Calculated properties

ordered Mo0.5W0.5S2 in #187 was studied in DFT (PBE) (remark: doubtful: it includes the strain energy of another functional's geometry), where its E_form equals -0.9 eV/atom. Within r2SCAN meta-GGA, ZrPt3Si2Ge2 in #6 is found to have an E_form of -0.5 eV/atom. In3P2As in #44 was studied in DFT (PBE), where its E_form equals -0.3 eV/atom. Zr4HfC2N3 in I4/mmm was studied in SevenNet-0 (machine-learned potential), where its E_form equals -1.4 eV/atom. Within DFT (PBE), TiVCu2 in #25 is found to have an E_form of 0.1 eV/atom. SrVN2 in P21/c was studied in WC (remark: doubtful: it includes the strain energy of another functional's geometry), where its E_form equals -1.2 eV/atom. Within DFT (PBE), GeSc4Te7 in P-3m1 (remark: doubtful: it includes the strain energy of another functional's geometry) is found to have an E_form of -1.0 eV/atom. Ni2PBr in #187 was studied in DFT (PBEsol), where its E_form equals -0.2 eV/atom. Within PET-OMAD-S (machine-learned potential), In3Ga2AsSb4 in #160 is found to have an E_form of -0.1 eV/atom. Within PET-OMat-S (machine-learned potential), ordered InP0.2Sb0.8 in #160 is found to have an E_form of -0.1 eV/atom. ordered Sn0.5Si0.5C in #186 was studied in DFT (PBEsol), where its E_form equals 0.4 eV/atom. BaSrAs in #139 was studied in DFT (PBEsol) (remark: doubtful: it includes the strain energy of another functional's geometry), where its E_form equals -0.8 eV/atom. ordered InP0.5As0.5 in #160 was studied in vdW-DF-cx, where its E_form equals -0.2 eV/atom. Within DFT (PBEsol), CdHgZn3Te5 in Cc is found to have an E_form of -0.3 eV/atom. Within DFT (PBE), CaLa2NbO6 in #14 is found to have an E_form of -3.0 eV/atom. NaCuS in #129 was studied in r2SCAN meta-GGA, where its E_form equals -0.8 eV/atom. ReO3-type aluminum fluoride was studied in PET-MAD-S 1.6 (machine-learned potential), where its E_form equals -3.9 eV/atom. Experimentally, AlF3 (R-3c) has a formation enthalpy of -1504 kJ/mol, or -3.897 eV/atom (298 K). boron phosphide (BP) in #187 (initial space group P-6m2) was studied in MACE-MPA-0 (machine-learned potential) (remark: doubtful: it includes the strain energy of another functional's geometry), where its E_form equals 0.0 eV/atom. As measured, BP (cubic, F-43m) has a formation enthalpy of -29 kcal/mol (295 K, from violet phosphorus). Within PET-OMAD-S (machine-learned potential), In3Ga2Sb3As2 in #44 is found to have an E_form of -0.1 eV/atom. Within PBE+U, LiMn2BiO4 in #129 is found to have an E_form of -1.8 eV/atom. Within PBE+D3(BJ), HfZrF8 in P2 is found to have an E_form of -3.7 eV/atom. ZrSi5C4Ge2 in #146 was studied in DFT-LDA, where its E_form equals 0.1 eV/atom. InSb3SeTe5 in #8 was studied in PET-OMAD-S (machine-learned potential) (remark: doubtful: it includes the strain energy of another functional's geometry), where its E_form equals -0.1 eV/atom. WFe2B3 in #38 was studied in SevenNet-l3i5 (machine-learned potential), where its E_form equals -0.4 eV/atom. In3GaSe3S in #156 was studied in DFT-LDA (remark: doubtful: it includes the strain energy of another functional's geometry), where its E_form equals -0.5 eV/atom. Within vdW-DF-cx, LuIn2GaO6 in #146 (remark: doubtful: it includes the strain energy of another functional's geometry) is found to have an E_form of -2.2 eV/atom. Within DFT (PBEsol), Li4TaIr3O8 in #166 is found to have an E_form of -1.3 eV/atom. Within r2SCAN meta-GGA, Cd4SSeTe2 in P-42m is found to have an E_form of -0.6 eV/atom. Within r2SCAN meta-GGA, InCuS in #67 (remark: doubtful: it includes the strain energy of another functional's geometry) is found to have an E_form of -0.1 eV/atom. Within DFT (PBEsol), orthorhombic tungsten monoboride is found to have an E_form of -0.4 eV/atom. As measured, WB (α, tetragonal Bg α-MoB-type, I41/amd) has a formation enthalpy of -63 kJ/mol (298 K). Within DFT (PBEsol), ordered Ta0.25Nb0.75C in #166 is found to have an E_form of -0.6 eV/atom. Within DFT-LDA, ordered Hf0.5Zr0.5O2 in #88 (remark: doubtful: it includes the strain energy of another functional's geometry) is found to have an E_form of -3.9 eV/atom.